| Formula | Symmetry | Case | Method | Remark | Result | expt. |
|---|---|---|---|---|---|---|
| KPuCO5 | No. 194 | - | DFT (r2SCAN) | - | max. atomic spin moment m_s 2.421 μ_B | - |
| Pb2As2S3Po2 | No. 164 | - | r²SCAN+rVV10 | - | formation energy from the elements -0.31 eV/atom | - |
| Sc6ZnAl5 | Cmmm | - | PET-OMat-S (machine-learned potential) | - | volume 19.3 Å^3/atom | - |
| FePd2Cu | No. 139 | ferromagnetic alignment | WC | - | magnetization M 0.94 μB per atom | - |
| PbHg2ZnTe4 | No. 160 | - | DFT (LDA) | - | theoretical smallest direct gap 0.521 eV | - |
| GeSnS2Te2 | P-3m1 | - | DFT (r2SCAN) | - | N(E) within ~0.2 eV of E_F 0.431 states/eV per atom | - |
| MgCdCu3Sn | No. 186 | constrained to the MgCdCu3Ga lattice | PET-OMAD-S (machine-learned potential) | - | bulk modulus 152 GPa | - |
| Cu2CdSiSe2Te2 | No. 5 | constrained to the Cu2CdSiS2Te2 lattice | LAK | - | theoretical bandgap 1.30 eV | - |
| Mo3Fe | Pm-3n | - | r²SCAN+rVV10 | - | magnetization M 0.63 μB per atom | - |
| Ba2Sr2Se3Te | No. 139 | at 4 GPa | DFT (PBEsol) | - | direction-averaged hole mass m_h (harmonic mean) 0.340 m₀ | - |
| GaBN2 | No. 160 | - | DFT (PBEsol) | - | lowest zone-center optical phonon frequency (negative if imaginary) 107.4 cm⁻¹ | - |
| 4H-SiC | - | - | DFT (PBEsol) | - | direction-averaged hole mass m_h (harmonic mean) 0.617 m₀ | hole mass 1 m_e (4H, density-of-states) |
| BeMnS2 | No. 122 | - | DFT (r2SCAN) | - | lattice constant a 5.293 angstrom; lattice parameter c 10.03 angstrom; density ρ 3.027 g/cm³; mean distance to the closest neighbouring atom 2.193 angstrom; smallest first-neighbour distance of sulfur 2.125 angstrom; maximum first-shell bond length around sulfur 2.396 angstrom | - |
| FeCoF6 | No. 148 | - | DFT (PBEsol) | - | N(E) within ~0.2 eV of E_F 0.911 states/eV per atom; spin polarization ratio near the Fermi energy 100 %; Hill shear modulus 29.18 GPa; E_Hill 59.57 GPa; C11 53.08 GPa; C12 -21.38 GPa | - |
| BaRa2Sc3Si3H3 | No. 146 | - | rMS-RPBEl | - | theoretical smallest direct gap 1.249 eV | - |
| SrCu2NiF8 | No. 10 | - | SOGGA | not the ground state | magnetization M 0.33 μB per atom | - |
| KYNiCl6 | No. 149 | - | DFT (PBEsol) | - | C44 7.49 GPa; max. atomic spin moment m_s 1.440 μ_B; Poisson's ratio (Voigt–Reuss–Hill average) 0.316; longitudinal sound speed in the polycrystalline material 3.319 km/s; transverse acoustic velocity v_T in polycrystalline form 1.721 km/s; elastic Debye temperature θ_D 189.4 K | - |
| Ni4AgCu | Amm2 | - | hybrid DFT (HSE06) | doubtful | formation energy from the elements 0.05 eV/atom | - |
| Fe4Pd3Ni | No. 139 | (001)-plane biaxial strain: +1.6% | DFT (PBEsol) | - | N(E) within ~0.2 eV of E_F 0.687 states/eV per atom; spin polarization ratio near the Fermi energy -60.91 %; max. atomic spin moment m_s 2.840 μ_B; strain energy E_s 5.616 meV per atom; average in-plane stress (σ_xx + σ_yy)/2 (tensile > 0) 4.449 GPa | - |
| V5C4N | No. 166 | - | DFT (r2SCAN) | - | N(E) within ~0.2 eV of E_F 0.613 states/eV per atom; Hill shear modulus 212.9 GPa; E_Hill 523.4 GPa; C11 607.2 GPa; C12 171.5 GPa; C13 189.7 GPa | - |
| Pd2AuSn | P4/mmm | - | MACE-MPA-0 (machine-learned potential) | - | bulk modulus 125 GPa | - |
| RhCo3Ag3Cu | P-4m2 | - | BEEF-vdW | - | 589 nm reflectivity 66.33 %; RI at 589 nm 2.227; k (589 nm) 4.006; RI at 193 nm 1.069; k (193 nm) 1.530 | - |
| Ni7PtSn8 | No. 164 | - | DFT (LDA) | - | N(E) within ~0.4 eV of E_F 0.465 states/eV per atom | - |
| TiMo4 | No. 12 | +3% biaxial strain in (010), no Poisson relaxation | DFT (r2SCAN) | - | mean distance to the closest neighbouring atom 2.721 angstrom; smallest first-neighbour distance of titanium 2.775 angstrom; maximum first-shell bond length around titanium 2.859 angstrom | - |